{"compound": "AsCuO4", "space_group": "C2/c, No. 15", "method": "DFT-HSE06", "calculated smallest direct gap [eV]": 2.69, "calculated electronic band gap Eg with SOC included [eV]": 2.69}
{"compound": "dicalcium ferrite (Ca2Fe2O5)", "space_group": "Fmmm, No. 69", "method": "DFT-HSE06", "calculated smallest direct gap [eV]": 3.19}
{"compound": "CsO2Sm", "space_group": "P63/mmc, No. 194", "method": "DFT-HSE06", "remark": "4f levels left out", "calculated smallest direct gap [eV]": 4.36}
{"compound": "As2CoO7Zn", "space_group": "P21/c, No. 14", "method": "DFT-HSE06", "calculated smallest direct gap [eV]": 3.53}
{"compound": "BiNaSr", "space_group": "P-62m, No. 189", "method": "DFT-HSE06", "calculated smallest direct gap [eV]": 0.79, "calculated electronic band gap Eg with SOC included [eV]": 0.28, "calculated spin-orbit-corrected direct band-gap energy [eV]": 0.28}
{"compound": "Br8CsH2Tc", "space_group": "P-1, No. 2", "method": "DFT-HSE06", "calculated smallest direct gap [eV]": 0.99}
{"compound": "Cs2SrSnO4", "space_group": "I-4", "method": "DFT-HSE06", "calculated smallest direct gap [eV]": 4.25, "calculated electronic band gap Eg with SOC included [eV]": 4.22, "calculated spin-orbit-corrected direct band-gap energy [eV]": 4.22}
{"compound": "Mo2S4Ti", "space_group": "C2/m, No. 12", "method": "DFT-HSE06", "calculated smallest direct gap [eV]": 0.33}
{"compound": "FeIn2Te3Se", "space_group": "P1", "method": "DFT-HSE06", "calculated smallest direct gap [eV]": 1.87, "calculated electronic band gap Eg with SOC included [eV]": 1.72}
{"compound": "O3V", "space_group": "C2/m, No. 12", "method": "GW (G₀W₀@r²SCAN)", "calculated smallest direct gap [eV]": 3.33, "QP renormalization factor Z_VBM": 0.73, "renormalisation factor Z at the conduction-band minimum": 0.72}
{"compound": "Pb6S5Se", "space_group": "C2/m, No. 12", "method": "DFT-HSE06", "calculated smallest direct gap [eV]": 0.79, "calculated electronic band gap Eg with SOC included [eV]": 0.28, "calculated spin-orbit-corrected direct band-gap energy [eV]": 0.28}
{"compound": "GaAlP2S8", "space_group": "P222", "method": "DFT-HSE06", "calculated smallest direct gap [eV]": 3.82, "calculated electronic band gap Eg with SOC included [eV]": 3.71}
{"compound": "BeBrF", "space_group": "P21/c, No. 14", "method": "DFT-HSE06", "calculated smallest direct gap [eV]": 6.86, "calculated electronic band gap Eg with SOC included [eV]": 6.82}
{"compound": "C14H20MnN2O14", "space_group": "P-1, No. 2", "method": "DFT-HSE06", "calculated smallest direct gap [eV]": 2.52}
{"compound": "Al2B2Na2O7", "space_group": "P-31c, No. 163", "method": "DFT-HSE06", "calculated smallest direct gap [eV]": 6.14, "calculated electronic band gap Eg with SOC included [eV]": 6.10}
{"compound": "Cl3InMg", "space_group": "Pnma, No. 62", "method": "r²SCAN+rVV10", "calculated smallest direct gap [eV]": 2.29}